Calculated properties

Compound	System	Method	Remark	ε(+1/0) − E_VBM, a-ZrO2 [eV]
oxygen vacancy near the a-ZrO2/a-Al2O3 interface	0.1 Å deep in a-Al2O3, measured from interface 1	TASK	one site in one model; one charge is only metastable; the glass itself may hold the carrier; the defect moves or rebonds away from this site; a nearby site is lower; a lower state of another sort isn't counted; the same calculation in HSE06 missed its lab check	5.38